Calculated properties

## intergranular diffusion of zinc along the Σ3(112)[1-10] symmetrical tilt boundary of bcc molybdenum
PBEsol results
remark: the same calculation in r2SCAN missed its lab check
energy of the substitutional Zn above the most stable state of Zn there: 0.00 eV
energy of the pair of substitutional Zn and a vacancy on Mo sites above the most stable state of Zn there: 2.55 eV